Calculated properties

Calculations on B1 magnesium selenide (-1% axial strain in the [111] direction) with PET-OMat-S (machine-learned potential) yield an energy relative to the unstrained structure of 0.691 meV/atom and a σ_uniaxial (tensile > 0) of -1.048 GPa.
Calculations on MgAg2SnS4 (P-42m) with DFT (PBEsol) yield an E_form of -0.54 eV atom⁻¹.